DFT results

Crystal, Case, Functional, Remark, Result
ferroelectric Pca2_1 HfO2(001) film sandwiched between Mo(110) electrodes under short-circuit conditions, "8 cation planes thick, bcc Mo strained to fit the film, abrupt single-domain model, polarization counted from cubic fluorite, with 1/2 O removed for each outermost cation at its top interface, polarized toward the top interface", HSE06 band edges on the r²SCAN+rVV10 line-up, this method missed its lab check, electron barrier Φe at the interface with negative bound polarization charge 2.18 eV; n-type SBH (polarization into the interface) 1.41 eV; EF − EV at the interface that the polarisation points away from 3.92 eV; hole SBH at the interface on the head side of the polarization vector 4.69 eV
tetragonal (P4mm) KNbO3(001) sandwiched between short-circuited V(001) electrodes, "16 cation planes thick, ending in NbO2 below and KO above, bcc V strained to fit the film, abrupt single-domain model, polarized away from the top interface, reached by spontaneous reversal from the opposite polarity", r²SCAN+rVV10, "the same calculation in HSE06 missed its lab check; the electrode is strained by up to 5.8%; sensitive to the k-mesh; carriers spilled into the film in r2SCAN+rVV10, so barriers and fields reflect a pinned band edge, not the interface", electron barrier Φe at the interface with negative bound polarization charge -0.38 eV; n-type SBH (polarization into the interface) -0.23 eV; EF − EV at the interface that the polarisation points away from 2.36 eV; hole SBH at the interface on the head side of the polarization vector 2.21 eV
a shorted capacitor of polar (Pca21) Hf0.5Zr0.5O2 (001) between Ti-ended TiN(111) electrodes, "8 cation planes thick, ordered alloy, rock-salt TiN strained to fit the film, abrupt single-domain model, polarization counted from cubic fluorite, with Ti in place of all the outermost cations at its top interface, polarized away from the top interface", spin-polarized r²SCAN+rVV10 on geometries relaxed without spin, the same calculation in HSE06 missed its lab check; the film became distorted at an interface, n-type SBH (polarization into the interface) 0.42 eV
shorted capacitor of polar (Pca21) Hf0.5Zr0.5O2 (001) on Ti-ended TiN(111) and under Nb-ended NbN(111), "8 cation planes thick, ordered alloy, rock-salt TiN and rock-salt NbN strained to fit the film, abrupt single-domain model, polarization counted from cubic fluorite, polarized toward the top interface", HSE06 band edges on the r²SCAN+rVV10 line-up, this method missed its lab check; an electrode reconstructed; electrons in the film probably pin an interface's barrier, electron barrier Φe at the interface with negative bound polarization charge 1.29 eV; n-type SBH (polarization into the interface) 0.74 eV; EF − EV at the interface that the polarisation points away from 4.46 eV; hole SBH at the interface on the head side of the polarization vector 5.01 eV
a shorted capacitor of wurtzite Al0.67Sc0.33N (0001) between Pt(111) electrodes, "8 cation planes thick, ordered alloy with zigzag chains of the rarer cation, fcc Pt strained to fit the film, abrupt single-domain model, with W in place of the metal of the electrode's first plane at its top interface, polarized toward the top interface", HSE06 band edges on the r²SCAN+rVV10 line-up, this method missed its lab check; an electrode reconstructed, electron barrier Φe at the interface with negative bound polarization charge 2.15 eV; n-type SBH (polarization into the interface) 1.88 eV; EF − EV at the interface that the polarisation points away from 2.01 eV; hole SBH at the interface on the head side of the polarization vector 2.28 eV
"short-circuited metal-insulator-metal stack (metal: Mo(110), insulator: wurtzite Al0.67Sc0.33N(0001))", "8 cation planes thick, ordered alloy with zigzag chains of the rarer cation, bcc Mo strained to fit the film, abrupt single-domain model, with Ta in place of the metal of the electrode's first plane at its top interface, polarized toward the top interface", r²SCAN+rVV10, the same calculation in HSE06 missed its lab check, electron barrier Φe at the interface with negative bound polarization charge 1.06 eV; n-type SBH (polarization into the interface) 1.47 eV; EF − EV at the interface that the polarisation points away from 2.29 eV; hole SBH at the interface on the head side of the polarization vector 1.88 eV
"short-circuited metal-insulator-metal stack (metal: Pt(111), insulator: wurtzite AlN(0001))", "8 cation planes thick, fcc Pt strained to fit the film, abrupt single-domain model, with 1/3 N removed and 1/3 O added for each outermost cation at its top interface, polarized away from the top interface", TASK on r²SCAN+rVV10 geometries, the same calculation in HSE06 missed its lab check; an electrode reconstructed, electron barrier Φe at the interface with negative bound polarization charge 4.30 eV; n-type SBH (polarization into the interface) 4.43 eV; EF − EV at the interface that the polarisation points away from 1.72 eV; hole SBH at the interface on the head side of the polarization vector 1.58 eV
short-circuited TiN(111)/HfO2(001)/TiN(111) capacitor with a polar Pca2_1 film and N-terminated electrodes, "8 cation planes thick, rock-salt TiN strained to fit the film, abrupt single-domain model, polarization counted from cubic fluorite", PBEsol on r²SCAN+rVV10 geometries, the same calculation in HSE06 missed its lab check; an electrode reconstructed, electron barrier Φe at the interface with negative bound polarization charge 2.61 eV; n-type SBH (polarization into the interface) 4.38 eV; EF − EV at the interface that the polarisation points away from 1.88 eV; hole SBH at the interface on the head side of the polarization vector 0.11 eV